With rev-vdW-DF2, we obtain for the reaction SiH4* → SiH3* + H* on Ni/Si-terminated NiSi(111) precovered with 1.3 iPr-amd per nm² (1.54 nm² cell, iPr-amd: N,N'-diisopropylacetamidinate) (remark: this method missed its lab check on clean surfaces' barriers; no saddle was found on the path; the clean surface's cell may differ in width; the clean surface's value is doubtful; it binds differently on the clean surface) a shift in the gas-referenced energy maximum of the proposed path relative to the clean surface of -0.09 eV.

With r²SCAN+rVV10, we obtain for the band of the antisymmetric Si-O stretch of O bonded to two Si and Y (one mode per cell) at the reacting site before the step Y-O-H* + HfCl4 → Y-O-HfCl3* + HCl (earlier: YCp3 binds at O-H and loses Cp as CpH, then H2O replaces the grafted group's Cp with OH, releasing CpH (twice)) on SiO2(101) (α-cristobalite, 4.9 single silanols/nm²) (lateral cell size 1.6 nm²) (remark: not checked against measurements; one OH had gained or lost an atom beforehand, which the equation doesn't show; noisy force constants) an infrared intensity I⊥ (per cell, field perpendicular to the surface plane) of 2.4 km/mol.

With PBEsol + transition-state theory with r²SCAN vibrations, we obtain for MoSi2 in I4/mmm (0.2 at.% excess Si) (remark: the same calculation in r2SCAN missed its lab check on diffusion in compounds; a lower path may exist; may not be converged with the cell's size) an Ea(Df.u., ⊥ c, 300 °C) for net transport of whole formula units, non-tracer of 4.19 eV, a log10[Df.u. (cm² s⁻¹)] for net mass transport, not tracer diffusion, at 100 °C, ⊥ c of -60.2, a log10[Df.u. (cm² s⁻¹)] for net mass transport, not tracer diffusion, at 300 °C, ⊥ c of -40.3 and a log10[Df.u. (cm² s⁻¹)] for net mass transport, not tracer diffusion, at 400 °C, ⊥ c of -34.9.

With r2SCAN meta-GGA, we obtain for tetragonal MoSi2(110) ∥ α-quartz SiO2(0001) (O-terminated) coincidence interface with Cl on an Mo site (one solute per 1.59 nm² of interface, lattice-matched at 9:7 surface cells with a 19° twist, mismatch strain of 4.4% and 4% taken up by SiO2) (remark: not checked against measurements; an idealized interface, with no sites tried inside the SiO2; the partner has distorted; a lower, rearranged form isn't counted; the solute relaxes over 1 Å off that site) a min E_seg vs. substitutional solute in bulk MoSi2 (E_seg < 0: segregation favored) of -7.51 eV.

With RPBE on rescaled r²SCAN geometries, we obtain for a substrate-free layer, 1.82 nm thick, parallel to the (111) plane of cubic Nb in #229 (number of atomic layers: 19, T: 300 K, transport axis: [1-21]) (remark: not checked against measurements; functionals differ widely on its moments) a ballistic conductance per unit width of 15.1 G₀/nm, a G_ballistic/A of 0.639 ×10¹⁵ S/m², a ballistic conductance per unit area normalised by its bulk value of 0.346 and a conductivity normalised by its bulk value at the same constant τ of 0.152.

Calculations on Sb-substituted 2H-MoS2 (P63/mmc, 2.08% of S replaced, N_Sb = 7.7×10²⁰ cm⁻³) (periodically doped bulk layered solid, neutral dopants, cell held at the pristine r2SCAN+rVV10 size and shape, no spin-orbit interaction) with r²SCAN on r²SCAN+rVV10 geometries (remark: not checked against measurements) yield a doped-to-undoped band velocity ratio at the Fermi surface, corrected for supercell band folding of 0.86, a Bloch spectral weight of the unfolded band at the Fermi level EF of 78 %, a Sb character of the band at the Fermi surface of 6.8 % and a host band weight on the substitution site before doping (at the Fermi surface) of 0.7 %.

With r²SCAN+rVV10, we obtain for the etch step CH3F(g) → CH3 (on 1 O) + F (on 3 Y) (CH3F breaking its C-F bond) on bare C-type (bixbyite) Y2O3(111) (periodic slab with a lateral area of 1.94 nm²) a fluorine–carbon separation in the transition state for the bond that breaks of 2.06 Å and a lower limit of the transition-state imaginary vibrational frequency of 536 cm⁻¹.

Calculations on the gas-phase dissociative ionization e⁻ + ZrH(vinyl)3 → ZrH(vinyl)2 + C2H3⁺ + 2 e⁻ with r²SCAN-D4//ωB97X-D3(BJ) (remark: not checked against measurements) yield a thermodynamic threshold energy at 0 K of 11.99 eV.

Calculations on missing O atom near the interface of an Al2O3 film on Al0.25Ga0.75N(0001) (1.1 Å into the amorphous Al2O3 from interface 1, the Ga face, (0001), of Al0.25Ga0.75N against Al2O3, total charge +2, reaction: H in the O vacancy + H on a nearby anion → the vacancy + H2) with r²SCAN + transition-state theory with a kT/h prefactor (remark: one path at one site in one model; not checked against measurements) yield a base-10 logarithm of the reverse rate constant (s⁻¹) including zero-point energy at 125 °C of 10.1 and a base-10 logarithm of the reverse rate constant (s⁻¹) including zero-point energy at 400 °C of 11.5.

Calculations on (Zn_Mg)_4 in wurtzite MgO, 16-f.u. cell (one quasirandom arrangement, vanishing stress tensor, sp. gr. P1) with r²SCAN+rVV10 (remark: not checked against measurements; the wurtzite cell's phonons weren't tested) yield a smallest lattice constant of 3.463 Å, a second-longest lattice constant of 3.466 Å, a longest lattice parameter of 4.218 Å, a V_cell/Z of 21.93 Å³ and a max. displacement from ideal site of 0.49 Å.

With LAK on r²SCAN geometries, we obtain for an O atom (bonded to 2 In and 1 Ga at 1.84 to 2.11 Å) in amorphous InGaZnO_x (In/Ga/Zn molar ratio 3/2/1) (quenched sample no. 5, free of defects) (remark: such values missed their lab check; a learned potential made the glass) a ¹⁷O NMR quadrupolar coupling parameter C_Q of 4.81 MHz.

With RPBE ΔSCF on r²SCAN+rVV10 geometries, we obtain for a Cl atom (bonded to 3 Mo of the surface) of reacted TaCl5 (split into Cl4Ta (on Mo and O) and Cl (on Mo)) on Mo(110) with half a monolayer of O adsorbed at three-fold hollows in a (2×1) pattern (at a coverage of 0.89/nm²) (remark: not checked against measurements; other products may be lower) a ΔEB(Cl 2p3/2) + Φ(adsorbate-free surface), relative to the average over 5 Cl bonded to Ta in gaseous TaCl5 of -2.01 eV.